First-principles data

crystal, space group, system, functional, remark, result
CNaNpO5, Pmn21, -, PBE0, -, theoretical gap between filled and empty levels 4.787 eV; largest spin moment on one atom 1.562 μB
cesium vanadium selenide (CsVSe3), C2221, "neutral selenium-site vacancy (next to 2 V), calculated in a cell of 40 atoms", HSE06 hybrid DFT, -, theoretical gap between filled and empty levels 0.000 eV
chromium antimony triselenide, Pnma, "titanium substitutional on chromium, sublattice concentration 1/8", HISS, -, theoretical gap between filled and empty levels 1.604 eV; net spin moment of the cell 22 μB; largest spin moment on one atom 3.224 μB
manganese indium hafnium oxide (MnIn2HfO6), R3, "neutral indium-site vacancy (site 2 of 2), calculated in a cell of 40 atoms", PBEsol0, -, theoretical gap between filled and empty levels 2.636 eV; net spin moment of the cell 17 μB; largest spin moment on one atom 4.583 μB
tin molybdenum selenide (SnMoSe4), -, "chlorine substitutional on selenium (next to 2 Mo and 1 Sn) in a sheet, sublattice concentration 1/24", HSE06 hybrid DFT, -, theoretical gap between filled and empty levels 0.000 eV
Al2In6P5Sb3, Pm, "ruthenium substitutional on indium (site 5 of 6), sublattice concentration 1/12", r2SCAN+rVV10, -, theoretical gap between filled and empty levels 0.000 eV
tin germanide (Sn5Ge7), P3m1, "bismuth substitutional on germanium (site 1 of 7), sublattice concentration 1/21", DFT-LDA, -, theoretical gap between filled and empty levels 0.000 eV
calcium gold phosphide (CaAuP), P63/mmc, "silicon substitutional on phosphorus, sublattice concentration 1/8", GGA-PBEsol, -, theoretical gap between filled and empty levels 0.000 eV
calcium rhodium fluoride (CaRhF6), R-3, -, M08-HX, -, theoretical gap between filled and empty levels 6.427 eV; largest spin moment on one atom 0.878 μB
BFKO4P, Cc, "neutral fluorine-site vacancy, calculated in a cell of 48 atoms", DD-RSH-CAM, -, theoretical gap between filled and empty levels 5.705 eV; net spin moment of the cell 1 μB; largest spin moment on one atom 0.189 μB
ramsdellite-type titanium(IV) oxide, -, "iridium substitutional on titanium, sublattice concentration 1/8", GGA-PBEsol, -, theoretical gap between filled and empty levels 0.000 eV
In8PAs7, R3m, "Zn substituting for In (site 8 of 8), 12.5% Zn", HSE06 hybrid DFT, -, theoretical gap between filled and empty levels 0.000 eV
F8Ge2V, C2/m, "neutral lithium at an interstitial site, calculated in a cell of 33 atoms", r2SCANh, -, theoretical gap between filled and empty levels 1.325 eV; net spin moment of the cell 4 μB; largest spin moment on one atom 1.583 μB
S3Se7Sn3Zr2, Cm, "neutral sulfur-site vacancy (next to 1 Sn and 2 Zr), calculated in a cell of 30 atoms", r2SCAN+D3(BJ), -, theoretical gap between filled and empty levels 0.000 eV
Sr2PtH4, I4/mmm, "Rh substituting for Pt, 1 in 5", HSE12s, -, theoretical gap between filled and empty levels 0.584 eV; net spin moment of the cell 1 μB
mercury zinc selenide (Hg2Zn3Se5), Cm, "iron substitutional on zinc (site 1 of 3), sublattice concentration 1/9", PBEsol+SOC, "doubtful: the moment doesn't fit the electron count, so bands are partly filled on this k-mesh", theoretical gap between filled and empty levels 0.000 eV
hafnium titanium sulfide (Hf3Ti2S10), -, "chlorine substitutional on sulfur (site 3 of 5) in a sheet, sublattice concentration 1/20", r2SCAN meta-GGA, -, theoretical gap between filled and empty levels 0.000 eV
SrCuAs, P63/mmc, "Sn substituting for As, 4.17% Sn", PBEsol+D3(BJ), -, theoretical gap between filled and empty levels 0.000 eV
radium thorium nitride (RaThN2), P63/mmc, "neutral nitrogen-site vacancy, calculated in a cell of 32 atoms", HSE06 hybrid DFT, -, theoretical gap between filled and empty levels 0.000 eV
rock-salt indium mononitride, -, "silver substitutional on indium, sublattice concentration 1/16", TASK, -, theoretical gap between filled and empty levels 0.000 eV
lanthanum scandium nickel sulfide (LaScNiS3), P21/m, "chlorine substitutional on sulfur (4-fold site), sublattice concentration 1/12", DFT-LDA, -, theoretical gap between filled and empty levels 0.000 eV
Fe3Nb3SO11, P1, far pair, DFT-LDA, "not the ground state; doubtful: the moment doesn't fit the electron count, so bands are partly filled on this k-mesh", theoretical gap between filled and empty levels 0.000 eV
magnesium zinc oxide (MgZn6O7), I-4m2, "iron substitutional on zinc (site 3 of 3), 16.7% Fe substitution", LDA (VWN), "doubtful: the moment doesn't fit the electron count, so bands are partly filled on this k-mesh", theoretical gap between filled and empty levels 0.000 eV
chromium aluminum fluoride (CrAlF6), R-3, "neutral copper at an interstitial site, calculated in a cell of 32 atoms", r2SCAN meta-GGA, -, theoretical gap between filled and empty levels 0.000 eV